{"compound": "zinc-blende CdTe", "space_group": "F-43m", "system": "Ir on Cd's site", "method": "DD-RSH-CAM", "nearest-neighbour distance d_NN of Ir (neighbour: Te), charge +2 [angstrom]": 2.55, "Δr(Ir) from the lattice site, q = +2 [angstrom]": 0.05, "nearest-neighbour distance d_NN of Ir (neighbour: Te), charge 0 [angstrom]": 2.66, "Δr(Ir) from the lattice site, q = 0 [angstrom]": 0.06, "nearest-neighbour distance d_NN of Ir (neighbour: Te), charge -1 [angstrom]": 2.63, "Δr(Ir) from the lattice site, q = -1 [angstrom]": 0.24}